{"formula": "Cu3InSn3Bi", "sg": "Pmm2, orthorhombic", "case": "under 3 GPa", "xc": "r²SCAN", "volume per atom [Å3/atom]": 21.7}
{"formula": "Ag2CdSnSe2Te2", "sg": "Aem2, orthorhombic", "xc": "PBEsol", "volume per atom [Å3/atom]": 30.0}
{"formula": "Sr3V2Se7", "sg": "I4/mmm", "xc": "r²SCAN", "volume per atom [Å3/atom]": 25.6}
{"formula": "HfZr2Mg3", "sg": "I4/mmm, tetragonal", "case": "-2% equibiaxial strain in (110)", "xc": "PET-OMAD-S (machine-learned potential)", "volume per atom [Å3/atom]": 20.8}